At the HISS level, the (100) surface plane of V5W2Cr (#139) (d_slab = 6.3 Å) shows a work function of 5.04 eV. According to HSE, the (001) surface plane of Au8ZnAl2 (#2) (d_slab = 13.2 Å) has a work function of 4.85 eV. According to DFT-LDA, the (100) surface of Ti2Pt3Zn (C2/m) (8.2 Å film) (remark: doubtful) has a work function of 3.96 eV. According to HSE, the (100) surface plane of Y2Zn2Al (#127) (d_slab = 6.9 Å) has a work function of 2.89 eV. According to r²SCAN, the (010) surface plane of TiNbAl6 (#12) (d_slab = 7.6 Å) has a work function of 4.40 eV. According to MS-PBEl, the (100) surface plane of Hf2WSi2 (#127) (d_slab = 9.9 Å) has a work function of 3.98 eV. According to r²SCAN, a sheet of Co2Te2ClBr (#25) (2-layer-thick film) (remark: doubtful) has a work function of 6.37 eV. At the GGA-PBEsol level, the (111) surface plane of Sc2Ni6B (#225) (d_slab = 4.3 Å) shows a work function of 4.35 eV.